[SevenNet-0 (machine-learned potential)] SnPbGe3Si3 (Pm, #6), (001) in-plane biaxial strain of +0.8%: strain energy = 0.695 meV atom⁻¹, half-trace of the in-plane stress tensor (compression negative) = 0.533 GPa
[HSE] PbSiGe6 (I-4), +3% biaxial strain in the (001) plane, other dimensions held: strain energy = 19.45 meV atom⁻¹, half-trace of the in-plane stress tensor (compression negative) = 3.980 GPa
[GGA-PBEsol] β-PbO2 (P4_2/mnm, #136), -0.75% uniaxial deformation along [100]: strain energy = 0.131 meV atom⁻¹, uniaxial stress (tension positive) = -0.405 GPa
[r²SCAN] Al5P2AsSb2 (R3m, #160), -3% biaxial strain in (0001), no Poisson relaxation: strain energy = 25.06 meV atom⁻¹, half-trace of the in-plane stress tensor (compression negative) = -5.850 GPa
[GGA-PBEsol] GaAl2B2Sb5 (R3m, #160), [0001] axis strained by -1.5%, remaining dimensions unchanged: strain energy = 2.564 meV atom⁻¹, uniaxial stress (tension positive) = -2.280 GPa
[GGA-PBEsol] Cs2RbTlCl4 (I4/mmm, #139), -1% uniaxial deformation along [001]: strain energy = 0.533 meV atom⁻¹, uniaxial stress (tension positive) = -0.396 GPa
[GFN1-xTB (tight binding)] Nb, (001) in-plane biaxial strain of +1%: strain energy = 1.755 meV atom⁻¹, half-trace of the in-plane stress tensor (compression negative) = 1.319 GPa
[SevenNet-0+D3(BJ) (machine-learned potential)] MgCd2Zn2O5 (R3m, #160), (10-10) in-plane biaxial strain of -2%: strain energy = 5.031 meV atom⁻¹, half-trace of the in-plane stress tensor (compression negative) = -2.894 GPa